We ran r2SCAN ΔSCF on r2SCAN+rVV10 geometries on an O atom (bonded to H and C, and to Hf of the surface; donating an H bond to O) of intact adsorbed HCOOH on clean m-HfO2(001) (coverage 0.95 per nm²) (remark: its lab check passed, but had no case like this; the surface is metastable, as it has a lower form; at best metastable, as a reacted form is lower; a bond of the surface opens) and found that its EB(O 1s) (adsorbate-free surface E_vac = 0, calibrated to one experimental line) is 538.89 eV, its O 1s binding energy shift relative to the substrate peak is 2.84 eV, its initial-state contribution to the substrate-referenced oxygen 1s binding-energy shift is 1.56 eV and its final-state term of ΔEB(O 1s) relative to the substrate peak is 1.28 eV. We ran r2SCAN ΔSCF on r2SCAN+rVV10 geometries on an O atom (in C2H6ClO3Si; bonded to O and C; accepting an H bond from O) of the adsorbed product of the step O-SiMe2Cl* + O3 → O-SiMeCl(OOOMe)* (earlier: SiMe2Cl2 binds at O-H and loses Cl as HCl) on OH-terminated α-cristobalite SiO2(101) bearing 4.9 single Si–OH groups per square nanometer (coverage 0.61 per nm²) (remark: its lab check passed, but had no case like this; the product may have lower forms; less sure, as electrons probably drifted into a level that the hole pulls down) and found that its EB(O 1s) (adsorbate-free surface E_vac = 0, calibrated to one experimental line) is 540.01 eV, its O 1s binding energy shift relative to the substrate peak is 2.03 eV and its final-state term of ΔEB(O 1s) relative to the substrate peak is -0.31 eV. When an O atom (bonded to H and C; donating an H bond to O) of intact adsorbed tBuCOOH on hydroxylated monoclinic ZrO2(-111), with 4.5 bridging OH per nm² (coverage 0.75 per nm²) is calculated with PBEsol ΔSCF on r2SCAN+rVV10 geometries (remark: its lab check passed, but had no case like this; at best metastable, as a reacted form is lower), the EB(O 1s) (adsorbate-free surface E_vac = 0, calibrated to one experimental line) is 538.10 eV and the O 1s binding energy shift relative to the substrate peak is 3.27 eV. When a surface O atom (bonded to 3 Al, and to S of the adsorbate; 0.1 Å below the adsorbate-free surface's top heavy atom) beside adsorbed atomic S on clean α-Al2O3(0001) slab (coverage 0.73 per nm²) is calculated with HSE06 ΔSCF on r2SCAN+rVV10 geometries (remark: its lab check passed, but had no case like this), the EB(O 1s) (adsorbate-free surface E_vac = 0, calibrated to one experimental line) is 537.12 eV and the O 1s binding energy shift relative to the substrate peak is 1.88 eV. We ran PBEsol ΔSCF on r2SCAN+rVV10 geometries on a surface O atom (bonded to Zn, and to Zr of the adsorbate; 0.6 Å above the adsorbate-free surface's top heavy atom) beside the adsorbed product of the step O-H* + ZrCp(NMe2)3 → O-Zr(C5H5)(NMe2)2* + HNMe2 on hydroxyl-covered wurtzite-type ZnO(0001) bearing 5.6 bridge-bonded OH groups per square nanometer (coverage 0.92 per nm²) (remark: its lab check passed, but had no case like this; the slab has an unscreened polarization field; the slab's own field lowers the top's lines by roughly 0.2 eV against the substrate's; the product may have lower forms) and found that its EB(O 1s) (adsorbate-free surface E_vac = 0, calibrated to one experimental line) is 532.55 eV and its O 1s binding energy shift relative to the substrate peak is -0.98 eV. When an O atom (in CO2; bonded to C) of reacted CO2 (inserted into a surface Si-Si bond) on Si(100)-(2×1), with one NH2 and one H on each dimer, and every NH2 on the same side of the row (coverage 0.85 per nm²) is calculated with PBEsol ΔSCF on r2SCAN+rVV10 geometries (remark: other products may be lower; less sure, as electrons probably drifted into a level that the hole pulls down), the EB(O 1s) (adsorbate-free surface E_vac = 0, calibrated to one experimental line) is 535.28 eV. When a surface O atom (bonded to H and 2 La, and to Al of the adsorbate; donating an H bond to O; 0.2 Å above the adsorbate-free surface's top heavy atom) beside the adsorbed product of the step O-H* + AlEt3 → O-AlEt2* + C2H6 on hydroxyl-covered hexagonal La2O3(0001) bearing 10.0 OH groups per square nanometer (coverage 0.83 per nm²) is calculated with r2SCAN ΔSCF on r2SCAN+rVV10 geometries (remark: its lab check passed, but had no case like this; one of several forms of this termination; the surface is metastable, as it has a lower form; the product may have lower forms; a little less sure, as it converged slowly), the EB(O 1s) (adsorbate-free surface E_vac = 0, calibrated to one experimental line) is 535.08 eV.